{"formula": "(001)-oriented polar orthorhombic Hf0.5Zr0.5O2 (space group Pca2_1) between short-circuited (110)-oriented molybdenum electrodes", "case": "8 cation planes thick, ordered alloy, bcc Mo strained to fit the film, single domain, polarization counted from cubic fluorite, with Sn in place of all the outermost cations at its top interface, polarized toward the top interface", "xc": "r2SCAN+rVV10", "remark": "the same calculation in HSE06 missed its lab check; an interface reacted", "n-type SBH (polarization away from the interface) [eV]": 1.62, "n-type Schottky barrier with polarisation pointing towards the interface [eV]": 1.68, "hole SBH at the interface on the tail side of the polarization vector [eV]": 3.01, "hole Schottky barrier height with polarization pointing toward the interface [eV]": 2.95}
{"formula": "Cu(001)/P4mm-PbTiO3(001)/Cu(001) junction in short circuit", "case": "16 cation planes thick, ending in TiO2 below and PbO above, fcc Cu strained to fit the film, abrupt single-domain model, polarized toward the top interface", "xc": "PBEsol with a finer k-mesh on r2SCAN+rVV10 geometries", "remark": "the same calculation in HSE06 missed its lab check; the electrode is strained by up to 8.7%; a band edge is near the Fermi level in r2SCAN+rVV10, so carriers may spill into the film", "n-type SBH (polarization away from the interface) [eV]": 0.81, "n-type Schottky barrier with polarisation pointing towards the interface [eV]": 0.11, "hole SBH at the interface on the tail side of the polarization vector [eV]": 0.86, "hole Schottky barrier height with polarization pointing toward the interface [eV]": 1.57}
{"formula": "a shorted capacitor of wurtzite Al0.86Sc0.14N (0001) between Ta(111) electrodes", "case": "8 cation planes thick, ordered alloy with zigzag chains of the rarer cation, bcc Ta strained to fit the film, abrupt single-domain model", "xc": "RPBE on r2SCAN+rVV10 geometries", "remark": "the same calculation in HSE06 missed its lab check; an electrode reconstructed", "n-type SBH (polarization away from the interface) [eV]": 1.47, "n-type Schottky barrier with polarisation pointing towards the interface [eV]": 1.39, "hole SBH at the interface on the tail side of the polarization vector [eV]": 1.92, "hole Schottky barrier height with polarization pointing toward the interface [eV]": 2.00}
{"formula": "shorted capacitor of monoclinic (P21/c) ZrO2 (001) between RuAl(110) electrodes", "case": "8 cation planes thick, clamped to the polar phase's lattice, twofold axis a along the polar phase's long axis, CsCl-type RuAl strained to fit the film, abrupt single-domain model", "xc": "RPBE on r2SCAN+rVV10 geometries", "remark": "the same calculation in HSE06 missed its lab check", "n-type Schottky barrier height ΦBn (mean of the two interfaces) [eV]": 0.97, "two-interface average hole barrier Φh [eV]": 2.79}
{"formula": "shorted capacitor of tetragonal (P42/nmc) ZrO2 (100) between O-ended IrO2(100) electrodes", "case": "8 cation planes thick, clamped to the polar phase's lattice, pseudocubic indices, fourfold axis in the plane along the polar phase's long axis, rutile IrO2 strained to fit the film, single domain", "xc": "HSE06 band edges on the r2SCAN+rVV10 line-up", "remark": "this method missed its lab check", "n-type Schottky barrier height ΦBn (mean of the two interfaces) [eV]": 2.88, "two-interface average hole barrier Φh [eV]": 2.78}
{"formula": "ferroelectric Pca2_1 Hf0.5Zr0.5O2(001) film sandwiched between Ti-terminated TiC(111) electrodes under short-circuit conditions", "case": "8 cation planes thick, ordered alloy, rock-salt TiC strained to fit the film, abrupt single-domain model, polarization counted from cubic fluorite", "xc": "PBEsol with a finer k-mesh on r2SCAN+rVV10 geometries", "remark": "the same calculation in HSE06 missed its lab check; the film became distorted at an interface", "n-type SBH (polarization away from the interface) [eV]": 0.69, "n-type Schottky barrier with polarisation pointing towards the interface [eV]": 0.29}
{"formula": "RhAl(001)/KNbO3(001)/RhAl(001) capacitor (P4mm film, Rh-terminated electrodes) under short-circuit boundary conditions", "case": "16 cation planes thick, ending in NbO2 below and KO above, CsCl-type RhAl strained to fit the film, abrupt single-domain model, polarized toward the top interface", "xc": "TASK on r2SCAN+rVV10 geometries", "remark": "the same calculation in HSE06 missed its lab check; the electrode is strained by up to 5.6%; sensitive to the k-mesh; carriers spilled into the film in r2SCAN+rVV10, so barriers and fields reflect a pinned band edge, not the interface", "n-type SBH (polarization away from the interface) [eV]": 0.09, "n-type Schottky barrier with polarisation pointing towards the interface [eV]": -0.24, "hole SBH at the interface on the tail side of the polarization vector [eV]": 2.35, "hole Schottky barrier height with polarization pointing toward the interface [eV]": 2.68}
{"formula": "a shorted capacitor of polar (Pca21) ZrO2 (001) between W(110) electrodes", "case": "8 cation planes thick, bcc W strained to fit the film, abrupt single-domain model, polarization counted from cubic fluorite, with 1/2 F added for each outermost cation at its top interface, polarized away from the top interface", "xc": "RPBE on r2SCAN+rVV10 geometries", "remark": "the same calculation in HSE06 missed its lab check", "n-type SBH (polarization away from the interface) [eV]": 1.11, "n-type Schottky barrier with polarisation pointing towards the interface [eV]": 1.67, "hole SBH at the interface on the tail side of the polarization vector [eV]": 2.84, "hole Schottky barrier height with polarization pointing toward the interface [eV]": 2.28}
{"formula": "a shorted capacitor of wurtzite Al0.67Sc0.33N (0001) between Ti-ended TiN(111) electrodes", "case": "8 cation planes thick, ordered alloy with zigzag chains of the rarer cation, rock-salt TiN strained to fit the film, abrupt single-domain model, with Nb in place of the metal of the electrode's first plane at its top interface, polarized toward the top interface", "xc": "r2SCAN+rVV10", "remark": "the same calculation in HSE06 missed its lab check; the electrode is strained by up to 5.6%", "n-type SBH (polarization away from the interface) [eV]": 0.69, "n-type Schottky barrier with polarisation pointing towards the interface [eV]": 1.64, "hole SBH at the interface on the tail side of the polarization vector [eV]": 2.69, "hole Schottky barrier height with polarization pointing toward the interface [eV]": 1.74}
{"formula": "ferroelectric Pca2_1 ZrO2(001) film sandwiched between Ti-terminated TiN(111) electrodes under short-circuit conditions", "case": "8 cation planes thick, rock-salt TiN strained to fit the film, abrupt single-domain model, polarization counted from cubic fluorite, with 1/2 O removed and 1/2 N added for each outermost cation at its top interface, polarized toward the top interface", "xc": "RPBE on r2SCAN+rVV10 geometries", "remark": "the same calculation in HSE06 missed its lab check; a band edge is near the Fermi level in r2SCAN+rVV10, so carriers may spill into the film; electrons in the film probably pin an interface's barrier", "n-type SBH (polarization away from the interface) [eV]": 0.74, "n-type Schottky barrier with polarisation pointing towards the interface [eV]": 0.16, "hole SBH at the interface on the tail side of the polarization vector [eV]": 3.23, "hole Schottky barrier height with polarization pointing toward the interface [eV]": 3.81}
{"formula": "ferroelectric Pca2_1 Hf0.5Zr0.5O2(001) film sandwiched between Ti-terminated TiN(111) electrodes under short-circuit conditions", "case": "8 cation planes thick, ordered alloy, rock-salt TiN strained to fit the film, abrupt single-domain model, polarization counted from cubic fluorite, with Nb in place of the metal of the electrode's first plane at its top interface, polarized away from the top interface", "xc": "HSE06 band edges on the r2SCAN+rVV10 line-up", "remark": "this method missed its lab check; the film became distorted at an interface", "n-type SBH (polarization away from the interface) [eV]": 1.43, "n-type Schottky barrier with polarisation pointing towards the interface [eV]": 0.82, "hole SBH at the interface on the tail side of the polarization vector [eV]": 4.30, "hole Schottky barrier height with polarization pointing toward the interface [eV]": 4.91}
{"formula": "shorted Hf0.5Zr0.5O2-based FeCAP (Pca21 phase, (001) orientation) with CoSi2(001) electrodes terminated by silicon", "case": "8 cation planes thick, ordered alloy, fluorite-type CoSi2 strained to fit the film, abrupt single-domain model, polarization counted from cubic fluorite, with 1 O added for each outermost cation at its top interface, polarized away from the top interface", "xc": "HSE06 band edges on the r2SCAN+rVV10 line-up", "remark": "this method missed its lab check; the electrode is strained by up to 5.1%", "n-type SBH (polarization away from the interface) [eV]": 1.83, "n-type Schottky barrier with polarisation pointing towards the interface [eV]": 1.92, "hole SBH at the interface on the tail side of the polarization vector [eV]": 3.91, "hole Schottky barrier height with polarization pointing toward the interface [eV]": 3.83}
{"formula": "a shorted capacitor of polar (Pca21) Hf0.5Zr0.5O2 (001) between TaC(110) electrodes", "case": "8 cation planes thick, ordered alloy, rock-salt TaC strained to fit the film, abrupt single-domain model, polarization counted from cubic fluorite", "xc": "PBEsol on r2SCAN+rVV10 geometries", "remark": "the same calculation in HSE06 missed its lab check", "n-type SBH (polarization away from the interface) [eV]": 1.80, "n-type Schottky barrier with polarisation pointing towards the interface [eV]": 0.67, "hole SBH at the interface on the tail side of the polarization vector [eV]": 2.20, "hole Schottky barrier height with polarization pointing toward the interface [eV]": 3.33}
{"formula": "a shorted capacitor of polar (Pca21) HfO2 (001) between Mo(110) electrodes", "case": "8 cation planes thick, bcc Mo strained to fit the film, abrupt single-domain model, polarization counted from cubic fluorite, with 1/2 N added for each outermost cation at its top interface, polarized toward the top interface", "xc": "r2SCAN+rVV10", "remark": "the same calculation in HSE06 missed its lab check", "n-type SBH (polarization away from the interface) [eV]": 1.89, "n-type Schottky barrier with polarisation pointing towards the interface [eV]": 1.84, "hole SBH at the interface on the tail side of the polarization vector [eV]": 3.06, "hole Schottky barrier height with polarization pointing toward the interface [eV]": 3.11}
{"formula": "a shorted capacitor of polar (Pca21) HfO2 (001) between W(110) electrodes", "case": "8 cation planes thick, bcc W strained to fit the film, abrupt single-domain model, polarization counted from cubic fluorite, with 1/2 O added for each outermost cation at its top interface, polarized toward the top interface", "xc": "TASK on r2SCAN+rVV10 geometries", "remark": "the same calculation in HSE06 missed its lab check", "n-type SBH (polarization away from the interface) [eV]": 2.30, "n-type Schottky barrier with polarisation pointing towards the interface [eV]": 2.63, "hole SBH at the interface on the tail side of the polarization vector [eV]": 3.55, "hole Schottky barrier height with polarization pointing toward the interface [eV]": 3.22}
{"formula": "a shorted capacitor of polar (Pca21) Hf0.5Zr0.5O2 (111) between Pt(111) electrodes", "case": "6 cation planes thick, ordered alloy, fcc Pt strained to fit the film, abrupt single-domain model, polarization counted from cubic fluorite, with Al in place of all the outermost cations and 1/2 O removed for each outermost cation at its top interface, polarized away from the top interface", "xc": "TASK on r2SCAN+rVV10 geometries", "remark": "the same calculation in HSE06 missed its lab check; an electrode reconstructed", "n-type SBH (polarization away from the interface) [eV]": 2.90, "n-type Schottky barrier with polarisation pointing towards the interface [eV]": 2.78, "hole SBH at the interface on the tail side of the polarization vector [eV]": 2.37, "hole Schottky barrier height with polarization pointing toward the interface [eV]": 2.49}
{"formula": "ferroelectric Pca2_1 ZrO2(001) film sandwiched between C-terminated TaC(111) electrodes under short-circuit conditions", "case": "8 cation planes thick, rock-salt TaC strained to fit the film, abrupt single-domain model, polarization counted from cubic fluorite", "xc": "LDA on r2SCAN+rVV10 geometries", "remark": "the same calculation in HSE06 missed its lab check; an electrode reconstructed", "n-type Schottky barrier with polarisation pointing towards the interface [eV]": 1.97, "hole Schottky barrier height with polarization pointing toward the interface [eV]": 1.89}
{"formula": "ferroelectric Pca2_1 Hf0.5Zr0.5O2(001) film sandwiched between O-terminated RuO2(100) electrodes under short-circuit conditions", "case": "8 cation planes thick, ordered alloy, rutile RuO2 strained to fit the film, abrupt single-domain model, polarization counted from cubic fluorite, with 1/2 O removed and 1/2 N added for each outermost cation at its top interface, polarized toward the top interface", "xc": "PBEsol with a finer k-mesh on r2SCAN+rVV10 geometries", "remark": "the same calculation in HSE06 missed its lab check; an electrode reconstructed; the film became distorted at an interface", "n-type SBH (polarization away from the interface) [eV]": 3.30, "n-type Schottky barrier with polarisation pointing towards the interface [eV]": 1.64, "hole SBH at the interface on the tail side of the polarization vector [eV]": 0.74, "hole Schottky barrier height with polarization pointing toward the interface [eV]": 2.40}
{"formula": "a shorted capacitor of wurtzite ZnO (0001) between Ta-ended TaC(111) electrodes", "case": "8 cation planes thick, rock-salt TaC strained to fit the film, single domain", "xc": "PBEsol with a finer k-mesh on r2SCAN+rVV10 geometries", "remark": "the same calculation in HSE06 missed its lab check; an interface reacted; sensitive to the k-mesh; carriers spilled into the film in r2SCAN+rVV10, so barriers and fields reflect a pinned band edge, not the interface", "n-type SBH (polarization away from the interface) [eV]": -1.16, "n-type Schottky barrier with polarisation pointing towards the interface [eV]": -0.22, "hole SBH at the interface on the tail side of the polarization vector [eV]": 1.86, "hole Schottky barrier height with polarization pointing toward the interface [eV]": 0.92}
{"formula": "a shorted capacitor of tetragonal (P4mm) KNbO3 (001) between SrO-ended SrNbO3(001) electrodes", "case": "17 cation planes thick, ending in NbO2, cubic perovskite SrNbO3 strained to fit the film, started as one domain, polarity named as it started", "xc": "r2SCAN+rVV10", "remark": "the same calculation in HSE06 missed its lab check; the film split into two opposed domains, so its polarization and field are only means; sensitive to the k-mesh; carriers spilled into the film in r2SCAN+rVV10, so barriers and fields reflect a pinned band edge, not the interface; rough, as the potential in the film isn't linear", "n-type SBH (polarization away from the interface) [eV]": -0.48, "n-type Schottky barrier with polarisation pointing towards the interface [eV]": -0.38, "hole SBH at the interface on the tail side of the polarization vector [eV]": 2.44, "hole Schottky barrier height with polarization pointing toward the interface [eV]": 2.34}
{"formula": "a shorted capacitor of wurtzite Zn0.67Mg0.33O (0001) between V-ended VN(111) electrodes", "case": "8 cation planes thick, ordered alloy with zigzag chains of the rarer cation, rock-salt VN strained to fit the film, single domain", "xc": "LDA on r2SCAN+rVV10 geometries", "remark": "the same calculation in HSE06 missed its lab check; an electrode reconstructed; an interface reacted; carriers spilled into the film in r2SCAN+rVV10, so barriers and fields reflect a pinned band edge, not the interface", "n-type SBH (polarization away from the interface) [eV]": -1.20, "n-type Schottky barrier with polarisation pointing towards the interface [eV]": 0.11, "hole SBH at the interface on the tail side of the polarization vector [eV]": 2.83, "hole Schottky barrier height with polarization pointing toward the interface [eV]": 1.52}
{"formula": "Pt(111)/wz-Al0.67Sc0.33N(0001)/Pt(111) heterostructure under short-circuit conditions", "case": "8 cation planes thick, ordered alloy with zigzag chains of the rarer cation, fcc Pt strained to fit the film, abrupt single-domain model, with Ti in place of the metal of the electrode's first plane at its top interface, polarized toward the top interface", "xc": "PBEsol on r2SCAN+rVV10 geometries", "remark": "the same calculation in HSE06 missed its lab check; an electrode reconstructed", "n-type SBH (polarization away from the interface) [eV]": 1.41, "n-type Schottky barrier with polarisation pointing towards the interface [eV]": 0.61, "hole SBH at the interface on the tail side of the polarization vector [eV]": 1.19, "hole Schottky barrier height with polarization pointing toward the interface [eV]": 1.99}
{"formula": "ferroelectric Pca2_1 Hf0.5Zr0.5O2(001) film sandwiched between N-terminated WN(0001) electrodes under short-circuit conditions", "case": "8 cation planes thick, ordered alloy, NiAs-type WN strained to fit the film, abrupt single-domain model, polarization counted from cubic fluorite", "xc": "RPBE on r2SCAN+rVV10 geometries", "remark": "the same calculation in HSE06 missed its lab check; the electrode is strained by up to 7.2%; the relaxation didn't fully converge; an electrode reconstructed", "n-type SBH (polarization away from the interface) [eV]": 1.01, "n-type Schottky barrier with polarisation pointing towards the interface [eV]": 2.85, "hole Schottky barrier height with polarization pointing toward the interface [eV]": 1.34}
{"formula": "Mo(111)/wz-Al0.86B0.14N(0001)/Mo(111) heterostructure under short-circuit conditions", "case": "8 cation planes thick, ordered alloy with zigzag chains of the rarer cation, bcc Mo strained to fit the film, abrupt single-domain model", "xc": "PBEsol with a finer k-mesh on r2SCAN+rVV10 geometries", "remark": "the same calculation in HSE06 missed its lab check", "n-type SBH (polarization away from the interface) [eV]": 2.70, "n-type Schottky barrier with polarisation pointing towards the interface [eV]": 2.01, "hole SBH at the interface on the tail side of the polarization vector [eV]": 1.67, "hole Schottky barrier height with polarization pointing toward the interface [eV]": 2.36}
{"formula": "a shorted capacitor of wurtzite Al0.67Sc0.33N (0001) on W(110) and under Al(111)", "case": "8 cation planes thick, ordered alloy with zigzag chains of the rarer cation, bcc W and fcc Al strained to fit the film, abrupt single-domain model, polarized toward the top interface", "xc": "PBEsol on r2SCAN+rVV10 geometries", "remark": "the same calculation in HSE06 missed its lab check", "n-type SBH (polarization away from the interface) [eV]": 0.68, "n-type Schottky barrier with polarisation pointing towards the interface [eV]": 0.85, "hole SBH at the interface on the tail side of the polarization vector [eV]": 2.12, "hole Schottky barrier height with polarization pointing toward the interface [eV]": 1.96}
{"formula": "wurtzite-structured Al0.75Y0.25N(0001) thin film with zirconium-terminated ZrB2(0001) top and bottom electrodes shorted together", "case": "8 cation planes thick, ordered alloy with zigzag chains of the rarer cation, AlB2-type ZrB2 strained to fit the film, abrupt single-domain model", "xc": "PBEsol on r2SCAN+rVV10 geometries", "remark": "the same calculation in HSE06 missed its lab check; the electrode is strained by up to 5.6%; carriers spilled into the film in r2SCAN+rVV10, so barriers and fields reflect a pinned band edge, not the interface", "n-type SBH (polarization away from the interface) [eV]": -0.74, "n-type Schottky barrier with polarisation pointing towards the interface [eV]": 1.19, "hole SBH at the interface on the tail side of the polarization vector [eV]": 3.45, "hole Schottky barrier height with polarization pointing toward the interface [eV]": 1.52}
{"formula": "(001)-oriented polar orthorhombic Hf0.5Zr0.5O2 (space group Pca2_1) between short-circuited (111)-oriented vanadium electrodes", "case": "8 cation planes thick, ordered alloy, bcc V strained to fit the film, abrupt single-domain model, polarization counted from cubic fluorite", "xc": "spin-polarized r2SCAN+rVV10 on geometries relaxed without spin", "remark": "the same calculation in HSE06 missed its lab check; an electrode reconstructed", "n-type SBH (polarization away from the interface) [eV]": 1.02, "n-type Schottky barrier with polarisation pointing towards the interface [eV]": 1.25, "hole SBH at the interface on the tail side of the polarization vector [eV]": 3.58, "hole Schottky barrier height with polarization pointing toward the interface [eV]": 3.35}
{"formula": "(001)-oriented polar orthorhombic ZrO2 (space group Pca2_1) between short-circuited (110)-oriented molybdenum electrodes", "case": "8 cation planes thick, bcc Mo strained to fit the film, abrupt single-domain model, polarization counted from cubic fluorite, with 1/2 N added for each outermost cation at its top interface, polarized toward the top interface", "xc": "TASK on r2SCAN+rVV10 geometries", "remark": "the same calculation in HSE06 missed its lab check", "n-type SBH (polarization away from the interface) [eV]": 1.64, "n-type Schottky barrier with polarisation pointing towards the interface [eV]": 1.04, "hole SBH at the interface on the tail side of the polarization vector [eV]": 3.51, "hole Schottky barrier height with polarization pointing toward the interface [eV]": 4.10}
{"formula": "ferroelectric Pca2_1 Hf0.5Zr0.5O2(001) film sandwiched between N-terminated HfN(111) electrodes under short-circuit conditions", "case": "8 cation planes thick, ordered alloy, rock-salt HfN strained to fit the film, abrupt single-domain model, polarization counted from cubic fluorite", "xc": "spin-polarized r2SCAN+rVV10 on geometries relaxed without spin", "remark": "the same calculation in HSE06 missed its lab check; the electrode is strained by up to 5.3%; an electrode reconstructed; sensitive to spin", "n-type SBH (polarization away from the interface) [eV]": 1.37, "n-type Schottky barrier with polarisation pointing towards the interface [eV]": 0.69, "hole SBH at the interface on the tail side of the polarization vector [eV]": 3.20, "hole Schottky barrier height with polarization pointing toward the interface [eV]": 3.88}
{"formula": "wurtzite Al0.86B0.14N(0001) thin film sandwiched between MoSi2(110) electrodes under short-circuit conditions", "case": "8 cation planes thick, ordered alloy with zigzag chains of the rarer cation, tetragonal MoSi2 strained to fit the film, abrupt single-domain model", "xc": "HSE06 band edges on the r2SCAN+rVV10 line-up", "remark": "this method missed its lab check; an electrode reconstructed", "n-type SBH (polarization away from the interface) [eV]": 3.02, "n-type Schottky barrier with polarisation pointing towards the interface [eV]": 2.64, "hole SBH at the interface on the tail side of the polarization vector [eV]": 2.83, "hole Schottky barrier height with polarization pointing toward the interface [eV]": 3.21}
{"formula": "Ir(001)/P4mm-PbZr0.5Ti0.5O3(001)/Ir(001) junction in short circuit", "case": "16 cation planes thick, ending in (Zr,Ti)O2 below and PbO above, ordered alloy, fcc Ir strained to fit the film, abrupt single-domain model, polarized away from the top interface", "xc": "TASK on r2SCAN+rVV10 geometries", "remark": "the same calculation in HSE06 missed its lab check; a band edge is near the Fermi level in r2SCAN+rVV10, so carriers may spill into the film", "n-type SBH (polarization away from the interface) [eV]": 1.77, "n-type Schottky barrier with polarisation pointing towards the interface [eV]": 0.39, "hole SBH at the interface on the tail side of the polarization vector [eV]": 1.66, "hole Schottky barrier height with polarization pointing toward the interface [eV]": 3.03}
{"formula": "Cr(001)/P4mm-PbZr0.5Ti0.5O3(001)/Cr(001) junction in short circuit", "case": "16 cation planes thick, ending in (Zr,Ti)O2 below and PbO above, ordered alloy, bcc Cr strained to fit the film, abrupt single-domain model, polarized away from the top interface", "xc": "PBEsol with a finer k-mesh on r2SCAN+rVV10 geometries", "remark": "the same calculation in HSE06 missed its lab check; sensitive to spin; carriers spilled into the film in r2SCAN+rVV10, so barriers and fields reflect a pinned band edge, not the interface; electrons in the film probably pin an interface's barrier", "n-type SBH (polarization away from the interface) [eV]": 0.22, "n-type Schottky barrier with polarisation pointing towards the interface [eV]": -0.02, "hole SBH at the interface on the tail side of the polarization vector [eV]": 2.18, "hole Schottky barrier height with polarization pointing toward the interface [eV]": 2.42}